Simulation summary

FeTaV (No. 125)
functional: r²SCAN+rVV10
density of states within about 0.4 eV of the Fermi level: 1.228 states/eV per atom

Pt4Ni3 (R3)
functional: r²SCAN+rVV10
density of states within about 0.4 eV of the Fermi level: 1.019 states/eV per atom
spin polarisation near the Fermi level: -52.00 %
largest spin moment on one atom: 0.991 μB

Pt2Y3Zn9 (No. 12)
functional: DFT-PBEsol
remark: doubtful: it relaxed to a cell whose proportions differ from the given one's by over 8%
density of states within about 0.4 eV of the Fermi level: 0.466 states/eV per atom

HfTi4NbN6 (Pm), Zr substituting for Ti (site 4 of 4), 1 in 8
functional: DFT-PBEsol
density of states within about 0.4 eV of the Fermi level: 0.386 states/eV per atom

Ni4Sb3SnSr2 (No. 115), neutral Sb vacancy defect (Vac_Sb) (4-fold site), 30-site supercell
functional: r²SCAN-L
density of states within about 0.4 eV of the Fermi level: 0.667 states/eV per atom

Sr2CoCuP2 (P-6m2), neutral P vacancy (next to 3 Cu), 24-atom cell
functional: DFT-HSE06
remark: doubtful: the run may have ended in a false, metastable or unconverged electronic or spin state
density of states within about 0.4 eV of the Fermi level: 0.299 states/eV per atom
spin polarisation near the Fermi level: -42.81 %
net spin moment of the cell: 7.149 μB
largest spin moment on one atom: 1.856 μB

γ-trititanium pentoxide, Be on the O site (Be_O) (site 1 of 3), 1 in every 20 substituted
functional: BEEF-vdW
density of states within about 0.4 eV of the Fermi level: 0.585 states/eV per atom

Cr3IrV4 (No. 123)
functional: DFT (LDA)
density of states within about 0.4 eV of the Fermi level: 0.641 states/eV per atom

Au4Ba3Pd4 (No. 121), neutral Ba vacancy defect (Vac_Ba), 33-site supercell
functional: DFT-r2SCAN
density of states within about 0.4 eV of the Fermi level: 0.434 states/eV per atom

SrRhF6 (R-3m)
functional: DFT (LDA)
density of states within about 0.4 eV of the Fermi level: 0.669 states/eV per atom
spin polarisation near the Fermi level: -45.56 %
largest spin moment on one atom: 0.615 μB

IrOTi3(110) (No. 63), slab thickness = 11.4 Å
functional: DFT-PBEsol
density of states within about 0.4 eV of the Fermi level: 0.865 states/eV per atom

GeRu5Sc6 (No. 71)
functional: DFT-r2SCAN
density of states within about 0.4 eV of the Fermi level: 0.412 states/eV per atom

CuF3 (Im-3), Cd substituting for Cu, 1 in 8
functional: DFT-r2SCAN
density of states within about 0.4 eV of the Fermi level: 0.320 states/eV per atom

Ta3B4 (Immm), Re substituting for Ta (7-fold site), 1 in 15
functional: HISS
density of states within about 0.4 eV of the Fermi level: 0.242 states/eV per atom

CaMgIn (Pnma), neutral Ca vacancy, 24-atom cell
functional: DFT-HSE06
density of states within about 0.4 eV of the Fermi level: 0.513 states/eV per atom

Ge8Si3Sn3 (No. 1), In on the Si site (In_Si) (next to 4 Ge), 1 in every 6 substituted
functional: DFT-HSE06
density of states within about 0.4 eV of the Fermi level: 0.099 states/eV per atom

Mn3FeCo2Ni10 (Fmmm)
functional: DFT-PBEsol
density of states within about 0.4 eV of the Fermi level: 1.136 states/eV per atom
spin polarisation near the Fermi level: 8.73 %
largest spin moment on one atom: 2.930 μB

AuBi3Cu5Sn3 (No. 156), neutral Sn vacancy defect (Vac_Sn) (site 2 of 3), 36-site supercell
functional: DFT-HSE06
density of states within about 0.4 eV of the Fermi level: 0.329 states/eV per atom

CGaMo2 MAX phase (No. 194), Zn on the Ga site (Zn_Ga), 1 in every 8 substituted
functional: AM05
density of states within about 0.4 eV of the Fermi level: 0.580 states/eV per atom

HfZrC (P3m1), neutral Zr vacancy, 27-atom cell
functional: DFT (LDA)
density of states within about 0.4 eV of the Fermi level: 0.794 states/eV per atom

Pt2Te3 (No. 12), Li on the Pt site (Li_Pt) (next to 3 Pt and 3 Te), 1 in every 12 substituted
functional: TM
density of states within about 0.4 eV of the Fermi level: 0.368 states/eV per atom

TiMo3Te8 (Cm), neutral Te vacancy (site 2 of 4), 24-atom cell
functional: DFT-r2SCAN
density of states within about 0.4 eV of the Fermi level: 0.512 states/eV per atom

LuAg2O4 (I41/a)
functional: DFT-r2SCAN
density of states within about 0.4 eV of the Fermi level: 0.521 states/eV per atom

Se2Te2TiZr (No. 156), neutral Zr vacancy defect (Vac_Zr), 24-site supercell
functional: TASK
density of states within about 0.4 eV of the Fermi level: 0.232 states/eV per atom